Calculated properties

When a surface Co atom (bonded to 9 Co, and to Al of the adsorbate; level with the adsorbate-free surface's top heavy atom; one of 3 alike) beside reacted AlMe2Cl (split into CH3Al (on Co), CH3 (on Co) and Cl (on Co)) on bare (0001)-oriented cobalt surface (surface concentration Γ = 1.19 nm⁻²) is calculated with r²SCAN on r²SCAN+rVV10 geometries (remark: other products may be lower), the ground-state Bader charge of Co is -0.40 e, the final-state Bader charge of Co, including the core-hole charge is -0.39 e, the ground-state μ_spin(Co) is 1.70 μ_B and the local spin moment of Co in the presence of the core hole is 0.39 μ_B.